First-principles data

FeCoB2 (Pmn21, orthorhombic), -3% uniaxial strain parallel to [010]
functional: DFT (PBEsol)
remark: doubtful
strain energy per atom: 5.588 meV per atom

CrN (I4/mmm), +2.25% shear strain between [110] and [001]
functional: PET-OMat-S (machine-learned potential)
strain energy per atom: 1.439 meV per atom
σ_shear: 2.385 GPa

Hf2SnSiO8 (I-4m2, tetragonal), -2% (100) biaxial strain
functional: SevenNet-l3i5 (machine-learned potential)
strain energy per atom: 13.96 meV per atom
mean biaxial stress (tension positive): -9.472 GPa

Nb2Mo2S5Se3 (P3m1), +0.8% biaxial strain in the (0001) plane
functional: r2SCAN+D3(BJ)
strain energy per atom: 1.707 meV per atom
mean biaxial stress (tension positive): 1.901 GPa

AlInGa2S6 (R3), +2.4% biaxial strain in the (0001) plane
functional: PET-OMat-S (machine-learned potential)
strain energy per atom: 11.28 meV per atom
mean biaxial stress (tension positive): 3.748 GPa

La2AuZn (P4/mmm, tetragonal), +2.4% (001) biaxial strain
functional: PET-OMat-S (machine-learned potential)
strain energy per atom: 7.013 meV per atom
mean biaxial stress (tension positive): 1.846 GPa

RuNiCuAl (P4mm), -2% uniaxial strain along [001]
functional: SevenNet-0 (machine-learned potential)
remark: doubtful: it relaxed to a cell whose proportions differ from the given one's by over 8%
strain energy per atom: 0.781 meV per atom
uniaxial stress (tension positive): -0.890 GPa

SnGeSi (Cm, monoclinic), +1.6% (100) biaxial strain
functional: GFN1-xTB (tight binding)
strain energy per atom: 3.609 meV per atom
mean biaxial stress (tension positive): 1.409 GPa

Ag5CuSn2 (Pmm2, orthorhombic), +1.5% uniaxial strain parallel to [100]
functional: MACE-MPA-0 (machine-learned potential)
strain energy per atom: 0.655 meV per atom
uniaxial stress (tension positive): 0.731 GPa

Co4HfZrSi4 (C2/m, monoclinic), +2% (010) biaxial strain
functional: MACE-MPA-0 (machine-learned potential)
strain energy per atom: 10.87 meV per atom
mean biaxial stress (tension positive): 6.113 GPa

TiF2Br2 (Cmmm), +1.6% biaxial strain in the (010) plane
functional: optB88-vdW
strain energy per atom: 5.910 meV per atom
mean biaxial stress (tension positive): 2.339 GPa

HfGeSi2O8 (I-4m2), -1% biaxial strain in the (001) plane
functional: MACE-MPA-0 (machine-learned potential)
strain energy per atom: 2.490 meV per atom
mean biaxial stress (tension positive): -3.988 GPa

ZrPCl (P3m1, trigonal), (0001) in-plane biaxial strain of +1.6%, no out-of-plane cell relaxation
functional: DFT-LDA
strain energy per atom: 4.811 meV per atom
mean biaxial stress (tension positive): 2.120 GPa

BiCoO3 (R3c, rhombohedral), +2% (0001) biaxial strain
functional: DFT-LDA
strain energy per atom: 9.123 meV per atom
mean biaxial stress (tension positive): 6.715 GPa

AgCu2Au (P3m1, trigonal), +1.2% (10-10) biaxial strain
functional: DFT (PBEsol)
remark: doubtful
strain energy per atom: 1.880 meV per atom
mean biaxial stress (tension positive): 2.442 GPa

Cs2HgF4 (I4/mmm, tetragonal), +1.5% (001) biaxial strain
functional: DFT-LDA
strain energy per atom: 1.666 meV per atom
mean biaxial stress (tension positive): 0.812 GPa

V5CN4 (R-3m, rhombohedral), +2% (11-20) biaxial strain
functional: PET-OMAD-S (machine-learned potential)
strain energy per atom: 10.64 meV per atom
mean biaxial stress (tension positive): 9.693 GPa

FeCo2Pt (Cm, monoclinic), ε = +1.5% along [001], all other strain components zero
functional: EAM (force field)
strain energy per atom: 2.375 meV per atom
uniaxial stress (tension positive): 4.245 GPa

AuAlSe2, atomically thin sheet, +3% equibiaxial in-plane strain
functional: DFT-LDA
strain energy per atom: 11.58 meV per atom
average in-plane stress (tensile positive): 1.432 N/m

hexagonal La2O3 (P-3m1), -3% biaxial strain in the (0001) plane
functional: DFT (PBEsol)
strain energy per atom: 23.38 meV per atom
mean biaxial stress (tension positive): -7.954 GPa

Mg2OsH6 (Fm-3m), -1.5% biaxial strain in the (111) plane
functional: DFT (PBEsol)
strain energy per atom: 2.326 meV per atom
mean biaxial stress (tension positive): -2.929 GPa

BiSbSeTe2 (Cm, monoclinic), (001) in-plane biaxial strain of +4.5%, no out-of-plane cell relaxation
functional: PBE+D3(BJ)
strain energy per atom: 26.38 meV per atom
mean biaxial stress (tension positive): 2.660 GPa

4H-ZnS, (0001) in-plane biaxial strain of +1.6%, no out-of-plane cell relaxation
functional: DFT (PBEsol)
strain energy per atom: 5.104 meV per atom
mean biaxial stress (tension positive): 2.808 GPa

ZnSiN2 (P3m1, trigonal), +3% (11-20) biaxial strain
functional: PET-MAD-S 1.6 (machine-learned potential)
strain energy per atom: 21.83 meV per atom
mean biaxial stress (tension positive): 10.56 GPa